Calculated properties

crystal, case, method, remark, net growth per cycle (GPC) of Ru at 300 °C [atoms/nm²], net growth per cycle (GPC) of Ru at 400 °C [atoms/nm²]
"thermal ALD of Ru on Ru(0001) from Ru(MeCp)2, then O2, then NH3", "doses: 10 Pa for 2 s then 100 Pa for 10 s then 100 Pa for 10 s, with 5 s purges", a mean-field microkinetic model on rev-vdW-DF2 (worse than guessing on published processes), "this model missed its lab check; the model has no sink for the precursor's carbon, so any that stays limits growth; self-limited growth", 1.6, 1.9